First-principles data

PET-OMat-S (machine-learned potential) run on CuNiSn (Imma), at 4.5 GPa finished: mean atomic volume = 14.4 A^3/atom
rev-vdW-DF2 run on MgO4Sn3 (P4mm) finished: E_form = -1.69 eV per atom
HSE06 run on AsKLiRb (P21/m) finished: mean atomic volume = 32.2 A^3/atom
HSE06+D3 run on Br3I (P-1), at 3 GPa finished: mean atomic volume = 30.2 A^3/atom
r2SCAN+rVV10+SOC run on GaIn4Sb5 (R-3m) finished: electronic DOS in a window of about ±0.2 eV centered on the Fermi energy = 0.553 states/eV per atom
HISS run on N-Nb2O5, +1.5% biaxial strain in the (100) plane finished: calculated band-gap energy = 3.62 eV; vs expt.: Nb2O5 (phase not stated): band gap 3.4 eV (n-type)
HSE06 run on Co7Nb6 μ phase finished: net magnetic moment μ = 0.99 μB per atom
r2SCAN+rVV10 run on GeSeSnTe (Pm), +3% biaxial strain in the (001) plane, other dimensions held finished: calculated band-gap energy = 0.88 eV
r2SCAN run on MgSc2Ir (P4/mmm), +1% biaxial strain in the (110) plane finished: unit-cell parameter a = 3.139 Å, cell parameter along the c axis = 8.389 Å, ρ = 6.158 g cm⁻³, mean nearest-neighbor separation = 2.855 Å, shortest Ir–neighbor distance in the first coordination shell = 2.760 Å, maximum first-shell bond length around iridium = 2.796 Å
OFR2 run on ZnAuSb (P63mc) finished: mean atomic volume = 21.3 A^3/atom
r2SCAN run on Co5Si3U (P4/mmm), +1.5% biaxial strain in the (001) plane (remark: doubtful) finished: electronic DOS in a window of about ±0.2 eV centered on the Fermi energy = 0.490 states/eV per atom, spin polarisation of the electronic states near the Fermi level = -4.81 %, max. atomic spin moment m_s = 2.219 μB, strain-induced change in total energy = 5.322 meV atom⁻¹, average in-plane normal stress (+ tensile, − compressive) = 4.346 GPa
PBEsol run on O3PbZr (P21/m) finished: Debye temperature (elastic) = 328.2 K
WC run on Ni7Mg (Fm-3m) finished: net magnetic moment μ = 0.40 μB per atom
r2SCAN+rVV10 run on AuIrMnV (Pmmm) (remark: doubtful) finished: net magnetic moment μ = 0.46 μB per atom
PBEsol run on Ca3Mg2Ge4 (C2/m) finished: mean atomic volume = 22.9 A^3/atom
MS0 run on Mg5SnS4Te2 (P3m1) finished: m_h* (harmonic average over directions) = 0.540 m0
LDA run on CoHf6S2 (P-62m) finished: E_form = -0.92 eV per atom
SevenNet-0 (machine-learned potential) run on C2Fe4SeSn (P-6m2) (remark: without LO-TO splitting) finished: top zone-centre optical mode = 477 cm^-1
r2SCAN run on FeLa2LiO6 (R-3), -1% biaxial strain in the (11-20) plane (remark: not the ground state) finished: calculated band-gap energy = 1.16 eV
optB88-vdW run on GaMn6Sn5Zr (P-6m2) finished: net magnetic moment μ = 1.03 μB per atom
WC run on Ni2Ir2GeSi (P4/mmm) finished: calculated band-gap energy = 0.00 eV
vdW-DF run on BiHfZn (I4/mmm), +3% shear strain between [110] and [001] finished: electronic DOS in a window of about ±0.2 eV centered on the Fermi energy = 0.455 states/eV per atom
HSE06+D3 run on C2H6Hg (P21/c), at 0.5 GPa (remark: doubtful) finished: CBM effective mass = 1.03 m0
r2SCAN run on NiMoF6 (R-3) finished: E_form = -2.54 eV per atom
PBEsol run on Si (C2/m), +3.6% biaxial strain in the (010) plane, other dimensions held finished: lowest optical-branch frequency at the BZ center (negative for an imaginary mode) = 94.49 cm^-1
r2SCAN+D3(BJ)+SOC run on Hf2Ge (I4/mcm), +1.5% uniaxial strain along [110] finished: mean atomic volume = 19.1 A^3/atom
HSE06 run on Pd2In3Bi (Fmm2) finished: mean atomic volume = 21.3 A^3/atom
r2SCAN run on CdSbSc2Ti2 (I4mm) finished: ρ = 5.406 g cm⁻³, mean nearest-neighbor separation = 2.911 Å, unit-cell parameter a = 4.069 Å, cell parameter along the c axis = 15.58 Å, ⟨d⟩ from the Cd site to its 9 NNs = 2.940 Å
HSE06 run on Fe4SSb4Se3 (P1), at 20 GPa finished: calculated band-gap energy = 1.32 eV
r2SCAN+rVV10 run on TiPt2Se3Te3 (P3m1) finished: E_form = -0.63 eV per atom
PBEsol+SOC run on PtCo2 (Fd-3m), spins up-up-down-down finished: electronic DOS in a window of about ±0.2 eV centered on the Fermi energy = 2.181 states/eV per atom, max. atomic spin moment m_s = 1.184 μB, largest orbital moment magnitude on any atom = 0.019 μB, ΔE with respect to the parallel-spin start = 213.4 meV per Co atom
r2SCAN+SOC run on S2V5 (I4/mmm) (remark: doubtful: it includes the strain energy of another functional's geometry) finished: E_form = -0.62 eV per atom